Formula  Space group  Case  Method  Remark  Result
gaseous AlF3  -  name: aluminium trifluoride  ωB97X-D3(BJ)  -  Hirshfeld charge on the Al atom 0.86 e; Hirshfeld charge on each F atom -0.29 e
β-Si$_{3}$N$_{4}$(0001) surface with 6.0 NH$_{2}$/nm² and 6.0 NH/nm²  -  reaction N-SiH2(NEt2)* + NH2 → N-SiH(NEt2)* + NH3 (hydrogen abstraction by a radical; following N-H* + SiH2(NEt2)2 → N-SiH2(NEt2)* + HNEt2; the grafted Si is bonded to one NH of the surface), 1.50 nm² cell  transition-state theory on HSE06-D3(BJ)//r²SCAN+rVV10 with a ωB97M-V cluster correction  not checked against measurements  log10 of the rate of crossing the barrier in s⁻¹ (from the gas at 1 Torr, per free site, 100 °C) 3.6; log10 of the rate of crossing the barrier in s⁻¹ (from the gas at 1 Torr, per free site, 200 °C) 3.6; log10 of the rate of crossing the barrier in s⁻¹ (from the gas at 1 Torr, per free site, 300 °C) 3.6; log10 of the rate of crossing the barrier in s⁻¹ (from the gas at 1 Torr, per free site, 400 °C) 3.6; log10 of the rate constant of crossing the barrier in s⁻¹ (from the adsorbed state, 100 °C) 9.7; log10 of the rate constant of crossing the barrier in s⁻¹ (from the adsorbed state, 200 °C) 10.1
gas-phase reaction CoMe(CO)4 → CoMe(CO)3 + CO  -  -  a collision-limit estimate on r²SCAN-D4//PBE0-D3(BJ)  not checked against measurements; a ground state's spin is unsure  log10 of an upper bound on the high-pressure rate constant in s⁻¹ (200 °C) 1.8; log10 of an upper bound on the high-pressure rate constant in s⁻¹ (300 °C) 4.7; log10 of an upper bound on the high-pressure rate constant in s⁻¹ (400 °C) 6.8
Ti impurity replacing Hf at the 180° DW on (010) in the polar o-phase (Pca2_1) of HfO$_{2}$  -  with the tetragonal pattern reversed and the polar layers in register, which is locally Pbca, charge 0, defect at (0, 0, 0) of the non-polar parent's cell, one defect per 53 Å² of wall, wall moving with oxygen crossing the cation plane  r²SCAN on r²SCAN+rVV10 geometries  not checked against measurements  barrier for the wall to step through the defect (easier direction) 0.752 eV; barrier for the wall to step through the defect (harder direction) 0.757 eV; highest overall climb for the wall to pass the defect (easier direction) 0.907 eV; highest overall climb for the wall to pass the defect (harder direction) 0.907 eV; barrier for the same area of wall without the defect 0.856 eV
orthorhombic NiSi  Pnma  Ag diffusing by the vacancy mechanism, on Si's site, paired with a vacancy of Si, axes b < a < c  r²SCAN  this method missed its lab check; an upper bound  activation energy of diffusion at a fixed vacancy concentration 1.44 eV
H/4H-SiC(0001) at a coverage of one H on every surface Si site  -  etch step (*C)2SiH2 + H(g) → (*C)SiH3 + *C• (H• breaking the Si-C back bond, from the Si side; once the site has reacted with 1 H2), 0.98 nm² cell  r²SCAN+rVV10  this method missed its lab check on barriers; a lower path may exist; on the hexagonally stacked one of this polytype's two terraces; semilocal DFT tends to lower or remove radicals' barriers  activation barrier (from the adsorbed state) 0.10 eV; transition-state energy (relative to the separated reactants) 0.02 eV; overall barrier (largest rise from any state to a later one) 0.10 eV
aqueous conversion of [Ba(OH)(H2O)7]⁺ (distorted dodecahedral, singlet) to [Ba(OH)(H2O)6]⁺ (capped octahedral, singlet)  -  balanced by liquid water  PBE0-D3(BJ)/SMD//B3LYP-D4 with no outer waters  not checked against measurements  standard Gibbs energy change at 25 °C -0.2 kJ/mol
t-BaTiO$_{3}$(001) (space group P4mm) between Ir-terminated IrAl(001) electrodes in short circuit  -  17 cation planes thick, ending in TiO2, CsCl-type IrAl strained to fit the film, abrupt single-domain model  r²SCAN+rVV10  not checked against measurements  mean out-of-plane polar cation-anion offset in the bulk 0.14 Å
cubic PtAl$_{2}$  Fm$\bar{3}$m  jump of one host Pt atom into a neighboring Pt vacancy, 4.18 Å jump with fractional vector 0, 0.5, 0.5  GGA-PBEsol  not checked against measurements; the jump passes through an intermediate minimum  energy barrier 2.77 eV
hydroxylated monoclinic ZrO2(-111), with 4.5 bridging OH per nm²  -  reaction MoCl5 → MoCl4* + Cl*, 1.33 nm² cell, gas at 10 Pa  transition-state theory on optB88-vdW//r²SCAN+rVV10  r2SCAN+rVV10 missed its lab check on sticking probabilities; an unconfirmed saddle; includes a rearrangement of the surface; other bonds change too; the product can fall back, so it assumes a further step that takes 1 s; the saddle may be that of another motion; with estimated vibrations  log10 of the net rate per site in s⁻¹, ignoring competing reactions (150 °C) 3.6; log10 of the net rate per site in s⁻¹, ignoring competing reactions (250 °C) 2.9; log10 of the net rate per site in s⁻¹, ignoring competing reactions (350 °C) 2.5; log10 of the net rate per site in s⁻¹, ignoring competing reactions (450 °C) 2.1
(110) surface of molybdenum with a 2×1 superstructure of oxygen in threefold hollows at half-monolayer coverage  -  O atom (bonded to H and C, and to 2 Mo of the surface) of intact adsorbed EtOH, coverage 0.89 per nm²  PBEsol ΔSCF on r²SCAN+rVV10 geometries  not checked against measurements  core-level O 1s binding-energy shift (relative to O bonded to H and C in gaseous EtOH, after adding the adsorbate-free surface's work function) 0.20 eV
cubic IrAl  Pm$\bar{3}$m  F trapped at a vacancy of Al, F next to 8 Ir and 6 Al, including the vacancy's formation, F taken from HF with release of H2, removed Al referred to the pure element  r²SCAN  not checked against measurements; the real crystal is probably full of vacancies, unlike this ideal one  solution energy (without zero-point energy) 4.30 eV; solution energy (with zero-point energy) 4.22 eV